BaMgTe2 (space group No. 166)
functional: rMS-RPBEl
average electron effective mass: 0.41 m_0

CsKRb2Li4Te4 (space group No. 107)
functional: r²SCAN+D4
average electron effective mass: 0.27 m_0

YAsO2F2 (space group No. 115)
functional: LDA
average electron effective mass: 0.74 m_0

AgGaP2Se4S2 (space group No. 5)
functional: HLE17
average electron effective mass: 0.32 m_0

KBa2TaO5 (space group Immm)
functional: PBEsol
remark: doubtful
average electron effective mass: 0.65 m_0

Cs2InAs (space group No. 38)
functional: r2SCAN
remark: doubtful
average electron effective mass: 0.86 m_0

Be2CuInS4 (space group No. 121)
functional: PBEsol
average electron effective mass: 0.26 m_0

CuInZrSe3 (space group No. 11)
functional: optB88-vdW
remark: doubtful: the gap is so narrow that the bands may be inverted
average electron effective mass: 0.74 m_0

CsTaOBrCl3 (space group No. 1)
functional: PBEsol
remark: doubtful
average electron effective mass: 2.11 m_0

ordered Zn0.75Cd0.25O (space group No. 215)
functional: PBEsol
remark: doubtful: the gap is so narrow that the bands may be inverted
average electron effective mass: 0.05 m_0

Cs2Li2Cd2Se3S (space group No. 5)
functional: r2SCAN
average electron effective mass: 0.24 m_0

TlSbF4 (space group No. 5)
functional: PBEsol
average electron effective mass: 0.90 m_0

Cs2PbCl4Br2 (space group I4/mmm)
functional: PBEsol
average electron effective mass: 0.35 m_0

Al3As2Sb (space group No. 119)
functional: PBEsol
remark: doubtful
average electron effective mass: 0.33 m_0

Cs2SrZnBr6 (space group Fm-3m)
functional: AM05+U
average electron effective mass: 0.31 m_0

SrPbHgO2ICl (space group No. 8)
functional: MGGAC
average electron effective mass: 1.20 m_0

BiAsO4 (space group No. 60)
functional: r2SCAN
average electron effective mass: 0.70 m_0

CdSnGeZnO4 (space group No. 6)
functional: LDA
remark: doubtful
average electron effective mass: 0.18 m_0

BaCaW2S8 (space group No. 82)
functional: TASK
average electron effective mass: 1.17 m_0

KGeAs (space group No. 160)
functional: SG4
remark: doubtful
average electron effective mass: 0.08 m_0

SrAg2Se2 (space group No. 164)
functional: r2SCAN
average electron effective mass: 0.13 m_0

Sr2AuO2Cl (space group No. 166)
functional: r²SCAN+D3(BJ)
average electron effective mass: 0.62 m_0

KLi2Sb (space group No. 160)
functional: MS0
average electron effective mass: 0.26 m_0

Sb2Ga2S5Se (space group No. 5)
functional: LDA
average electron effective mass: 0.45 m_0